CoZr3Ge2 (space group Pnma) / DFT-r2SCAN / number of 4p electrons per germanium atom in filled states 3.2 / barycentre of the filled part of the Ge 4p band referenced to the Fermi energy -2.95 eV